Computed values

| Formula | System | Theory | Remark | I_IR per cell (E ⊥ surface) [km/mol] |
|---|---|---|---|---|
| α-cristobalite SiO2(101) slab bearing 4.9 single silanols (≡Si-OH) per square nanometer of surface | band of the rock of CH3 bonded to N (mixed with the antisymmetric deformation of CH3 bonded to N; Si-N stretch of N bonded to two C and Si; the highest in wavenumber of 4 such; one mode per cell) at the reacting site after the step O-H* + SiMe2(NMe2)2 → O-SiMe(NMe2)2* + CH4, 1.6 nm² surface cell | GGA-PBEsol | not checked against measurements; the product may have lower forms | 3.7 |